DFT results

[r2SCAN] tetragonal Ru4Rh4Pt (I4/mmm, no. 139) (remark: metallic, and in good metals electrons carry most of the heat): bulk over shear modulus = 1.65, longitudinal sound speed = 6.35 km/s, transverse sound speed = 3.68 km/s, mean sound speed = 4.09 km/s, Debye temperature = 507 K, minimum lattice thermal conductivity = 1.3 W/(m K)
[r2SCAN] Sc2MoAg (P4/mmm): absorption of a small sphere in water (400 to 700 nm) = 17 μm²/μm³, absorption of a small sphere in water (700 to 1350 nm) = 6.5 μm²/μm³
[r2SCAN+rVV10] tetragonal K2PtBr4 (P4/mmm, no. 123): gap slope with pressure = -93.1 meV/GPa, calculated gap slope with log volume = 1.41 eV, calculated least direct gap slope with log volume = 1.29 eV, hydrostatic bulk modulus = 15.1 GPa
[r2SCAN] tetragonal YSc2SnC (P4/mmm, no. 123): mean Bader basin volume (Y) = 15.6 Å³, mean Bader basin volume (Sc) = 12.3 Å³, mean Bader basin volume (Sn) = 42.0 Å³, mean Bader basin volume (C) = 18.6 Å³
[r2SCAN with spin–orbit coupling] Sr(OH)Cl·2H2O (P4/nmm): valence spin splitting = 0.00 meV, valence spin splitting coefficient α = 0.00 eV Å, conduction spin splitting = 0.00 meV, conduction spin splitting coefficient α = 0.00 eV Å
[r2SCAN] monoclinic Ca4O(PO4)2 (P21, no. 4): electrons per atom (filled shells, P 3p) = 1.0, band centre from the valence band top (filled shells, P 3p) = -5.34 eV, electrons per atom (filled shells, O 2p) = 5.2, band centre from the valence band top (filled shells, O 2p) = -2.74 eV
[r2SCAN] tetragonal Pd5CuAg4 (P4/mmm, no. 123): electrons per atom (filled shells, Pd 4d) = 9.5, band centre from the Fermi level (filled shells, Pd 4d) = -2.10 eV, electrons per atom (filled shells, Cu 3d) = 9.8, band centre from the Fermi level (filled shells, Cu 3d) = -2.12 eV, electrons per atom (filled shells, Ag 4d) = 9.8, band centre from the Fermi level (filled shells, Ag 4d) = -4.33 eV
[r2SCAN] rhombohedral Li3Pa3USe8 (R-3m, no. 166): nearest neighbours (Li–Se) = 2.85 Å, nearest neighbours (Pa–Se) = 2.90 Å, nearest neighbours (U–Se) = 2.91 Å
[r2SCAN] ScCoB (Pnma): resistivity times mean free path along worst axis = 133 ×10⁻¹⁶ Ω m²
[r2SCAN] tetragonal CaPtAuGe2 (P4/nmm, no. 129): mean Bader charge (Ca) = 1.46 e, mean Bader charge (Pt) = -1.28 e, mean Bader charge (Au) = -0.69 e, mean Bader charge (Ge) = 0.26 e
[r2SCAN+rVV10] monoclinic La3NSe2 (C2/c, no. 15): states at the Fermi level = 0.42 per eV per atom
[r2SCAN] LaMg8Pd4 (I4/mmm): unscreened plasma energy of free electrons = 3.67 eV, least unscreened plasma energy over polarisations = 3.15 eV, lowest plasmon = 10.53 eV, plasmonic quality −ε1/ε2 at 633 nm = 1.1, sunlight absorbed by an opaque piece = 27 %, daylight through a 10 nm film = 37 %
[r2SCAN] UNi2B2C (I4/mmm): mean Bader charge (U) = 1.81 e, mean Bader charge (Ni) = -0.14 e, mean Bader charge (B) = 0.42 e, mean Bader charge (C) = -2.38 e
[r2SCAN] orthorhombic KWSbO6 (Ima2, no. 46): energy above hull = 0.0 meV/atom, cohesive energy = 5.23 eV/atom, density = 5.35 g/cm³, formation energy with spin-orbit coupling = -2.058 eV/atom; vs lab value: KWSbO6 (pyrochlore-related, Fd-3m): density 5.4886 g/cm³ (powder, calculated from X-ray cell)
[r2SCAN] Au2InAl (P21/m): wavelength (dip in reflectance) = 520 nm, reflectance (dip in reflectance) = 71 %
[HSE06] NaSn(C2O4)F·H2O (P-1): calculated least direct gap = 3.95 eV, calculated band gap with spin-orbit coupling = 3.91 eV, calculated least direct gap with spin-orbit coupling = 3.95 eV
[r2SCAN+U shifted to the HSE06 gap] triclinic Cr4Si4O13 (P-1, no. 2): refractive index at long wavelengths = 1.85, electronic permittivity = 3.44, refractive index at 589 nm = 1.92, birefringence at long wavelengths = 0.129, birefringence at 589 nm = 0.224, Abbe number = 8.7
[r2SCAN] TiV4Ru5 (P4/mmm): elastic constant (C11) = 385 GPa, elastic constant (C12) = 171 GPa, elastic constant (C13) = 174 GPa, elastic constant (C33) = 383 GPa, elastic constant (C44) = 100 GPa, elastic constant (C66) = 99.5 GPa
[r2SCAN] Ta2Nb3Ru3 (R3m): plasma frequency = 4.16 eV, rms Fermi velocity = 5.45 ×10⁵ m/s, resistivity times mean free path = 16.7 ×10⁻¹⁶ Ω m², lowest plasma frequency = 3.64 eV, highest plasma frequency = 4.39 eV, resistivity times mean free path along best axis = 14.6 ×10⁻¹⁶ Ω m²
[r2SCAN+rVV10] monoclinic Ba2CuAsO (P21/m, no. 11): elastic constant (C11) = 85.0 GPa, elastic constant (C12) = 33.3 GPa, elastic constant (C13) = 38.0 GPa, elastic constant (C22) = 126 GPa, elastic constant (C23) = 36.6 GPa, elastic constant (C33) = 89.3 GPa
[HSE06] monoclinic Dy2W3O12 (C2/c, no. 15) (remark: 4f levels left out): calculated band gap = 5.2 eV
[r2SCAN] hexagonal Ho3Rh9Sn3Si2 (P-62m, no. 189), 119Sn Mössbauer parameters: isomer shift against CaSnO3 or SnO2 (Sn) = 1.43 mm/s, quadrupole splitting (Sn) = -0.35 mm/s, field gradient Vzz (Sn) = 4.04 ×10²¹ V/m², field gradient's asymmetry (Sn) = 0.54
[r2SCAN] tetragonal Rb2CaSnO4 (I-4, no. 82): mean Bader charge (Rb) = 0.84 e, mean Bader charge (Ca) = 1.56 e, mean Bader charge (Sn) = 2.31 e, mean Bader charge (O) = -1.39 e
[r2SCAN] tetragonal C14H6CoKN2O8 (I41/a, no. 88): r2SCAN gap without the coupling = 2.69 eV
[r2SCAN] BaSe2O5 (P21/c): gap slope with pressure = -33.1 meV/GPa, calculated gap slope with log volume = 1.26 eV, calculated least direct gap slope with log volume = 1.29 eV, hydrostatic bulk modulus = 38.0 GPa
[r2SCAN] rhombohedral K2MgOs3O12 (R-3m, no. 166): sizes of spin moments (with spin-orbit coupling, Os) = 0.09 μB, net spin moment (with spin-orbit coupling) = 0.06 μB per formula unit
[r2SCAN] cubic Nb6AlSn (Pm-3, no. 200): plasma frequency = 3.74 eV, rms Fermi velocity = 2.68 ×10⁵ m/s, resistivity times mean free path = 11.0 ×10⁻¹⁶ Ω m², spin polarisation of current = -3 %
[r2SCAN+U] Ca2NiAtO6 (P21/c): mean Bader charge (Ca) = 1.61 e, mean Bader charge (Ni) = 1.38 e, mean Bader charge (At) = 2.90 e, mean Bader charge (O) = -1.25 e
[r2SCAN+rVV10] SrEu2SbBr3 (P4/mmm): site moments (Eu) = 6.90 μB, site moments (Sb) = -0.07 μB
[r2SCAN] tetragonal La6NiAg (I4/mmm, no. 139): electrons per atom (filled shells, La 5d) = 2.3, band centre from the Fermi level (filled shells, La 5d) = -1.14 eV, electrons per atom (filled shells, La 4f) = 0.1, band centre from the Fermi level (filled shells, La 4f) = -0.85 eV, electrons per atom (filled shells, Ni 3d) = 8.8, band centre from the Fermi level (filled shells, Ni 3d) = -1.58 eV
[r2SCAN] trigonal Na2GdF6 (P321, no. 150): calculated least direct gap = 0.05 eV
[r2SCAN] rhombohedral Rb2U3RuO12 (R-3m, no. 166): formation energy = -2.7 eV per atom